First-principles data

When Sr on Ga's site in Ga3AlP4 (space group P-43m) (an ordered alloy) is calculated with r²SCAN, the distance between Sr and its nearest neighbor P in the +1 charge state is 2.83 Å, the off-centre displacement of the Sr atom at charge +1 is 0.52 Å, the distance between Sr and its nearest neighbor P in the 0 charge state is 2.75 Å, the off-centre displacement of the Sr atom at charge 0 is 0.63 Å, the distance between Sr and its nearest neighbor P in the -1 charge state is 2.77 Å and the off-centre displacement of the Sr atom at charge -1 is 0.12 Å.